Computed values

[HSE06] Nb4N5 [I4/m, No. 87], point defect In_Nb, 1-in-16 replacement: energy of substitution = 4.68 eV
[r2SCAN+rVV10] tetradymite-type Bi2Se2Te, point defect Na_Bi, 1-in-14 replacement: energy of substitution = 0.09 eV
[AM05] Cu4In3Sn [Pmm2, No. 25], point defect Pb_In (site 2 of 3), 1-in-12 replacement (remark: doubtful: it includes the strain energy of another functional's geometry): energy of substitution = 0.37 eV
[r2SCAN] WMo2Cr [F-43m, No. 216], point defect Sb_Cr, 1-in-8 replacement (remark: doubtful): energy of substitution = 1.14 eV
[MACE-MPA-0 (machine-learned potential)] SrRh6As4 [P-6m2, No. 187], point defect Ge_As (9-fold site), 1-in-12 replacement: energy of substitution = -0.29 eV
[HSE06] Sc3InN2 [P63/mmc, No. 194], point defect As_N, 1-in-12 replacement: energy of substitution = 3.11 eV
[HSE06] Mg2Ga [P31c, No. 159], point defect In_Ga (site 1 of 2), 1-in-18 replacement (remark: doubtful: the cells may differ in a second way, such as a distortion that only some of them made, so their differences needn't come from the stated change): energy of substitution = 0.37 eV
[r2SCAN] TiTaNb2Co8 [P3m1], Fe substituting for Co (site 4 of 4), 1 in 24 (remark: doubtful): energy of substitution = 0.02 eV
[HSE06] SrAl4O7 [C2/c], Br substituting for O (site 1 of 4), 1 in 28: energy of substitution = 7.02 eV
[r2SCAN] Sn2GeSi2 [C2/m], Ga substituting for Ge, 1 in 6: energy of substitution = 0.03 eV
[HSE06] Ba6PtSb2 [P31m, No. 157], point defect In_Sb, 1-in-6 replacement (remark: doubtful: it includes the strain energy of another functional's geometry): energy of substitution = 1.74 eV
[r2SCAN+SOC] TiPdTe4 [P-3m1, No. 164], point defect Sn_Ti, 1-in-4 replacement (remark: doubtful: it includes the strain energy of another functional's geometry): energy of substitution = 1.95 eV
[BEEF-vdW] Fe3CoAl4 [P4/mmm, No. 123], point defect In_Al (next to 4 Co and 4 Fe), 1-in-16 replacement (remark: doubtful: it includes the strain energy of another functional's geometry): energy of substitution = 2.16 eV
[r2SCAN+rVV10] Fe2Si3 [P-3m1, No. 164], point defect Al_Fe, 1-in-18 replacement: energy of substitution = 0.72 eV
[N12] RbKAuAs [Ama2, No. 40], point defect Cd_Au, 1-in-8 replacement (remark: doubtful: it includes the strain energy of another functional's geometry): energy of substitution = 1.15 eV
[PET-OMAD-S (machine-learned potential)] TaSnSe2 [P-6m2, No. 187], point defect Bi_Sn, 1-in-9 replacement: energy of substitution = 0.02 eV
[r2SCAN-L] B2 nickel monoaluminide, point defect Pt_Al, 1-in-16 replacement: energy of substitution = 0.68 eV
[LDA] WSSe [P-6m2, No. 187], point defect Fe_W (next to 6 S), 1-in-8 replacement (remark: doubtful: it includes the strain energy of another functional's geometry): energy of substitution = 2.74 eV
[PBEsol] thortveitite-type scandium pyrogermanate, point defect B_Ge, 1-in-6 replacement: energy of substitution = 0.82 eV
[SevenNet-0 (machine-learned potential)] Heusler FeCo2Ge [Fm-3m], Mo substituting for Fe, 1 in 8: energy of substitution = 0.58 eV
[LDA] ScNi5Al4 [P4/mmm, No. 123], point defect Mn_Ni (14-fold site), 1-in-20 replacement (remark: doubtful: it includes the strain energy of another functional's geometry): energy of substitution = 0.98 eV
[r2SCAN+D3(BJ)-ATM] Sr3Cd2P4 [C2/m, No. 12], point defect Ge_P (8-fold site), 1-in-16 replacement (remark: doubtful: it includes the strain energy of another functional's geometry): energy of substitution = 1.16 eV
[WC] YRu2Ga2B [P4/mmm], Au substituting for Ru, 1 in 8 (remark: doubtful: it includes the strain energy of another functional's geometry): energy of substitution = 1.69 eV
[r2SCAN] CrB-type nickel monoboride, point defect Al_Ni, 1-in-12 replacement: energy of substitution = 1.35 eV
[PET-OMat-S (machine-learned potential)] SrRu2SiP [I4mm, No. 107], point defect Co_Ru, 1-in-10 replacement: energy of substitution = 0.32 eV
[MACE-MPA-0 (machine-learned potential)] Ag3PSe4 [Pmn21, No. 31], point defect Ge_P, 1-in-4 replacement: energy of substitution = -0.56 eV
[PBEsol] MgGeP2 [I-42d], Mn substituting for Ge, 1 in 8: energy of substitution = 1.08 eV
[PBEsol] Pd6SnTe2 [P31m, No. 157], point defect Br_Te, 1-in-12 replacement: energy of substitution = 0.94 eV
[PBEsol] BaPtP2 [P2/m, No. 10], point defect Pd_Pt, 1-in-8 replacement: energy of substitution = 0.40 eV
[r2SCAN] RuNiSi [P3m1, No. 156], point defect Zn_Ni (next to 3 Ni, 6 Ru and 5 Si), 1-in-12 replacement: energy of substitution = 1.11 eV
[PBEsol] Ni7Sn [Fm-3m], Pt substituting for Ni (next to 12 Ni), 1 in 28: energy of substitution = -0.68 eV
[r2SCAN+rVV10] Y3Rh2NiIn3 [P31m, No. 157], point defect Lu_Y, 1-in-9 replacement: energy of substitution = 0.07 eV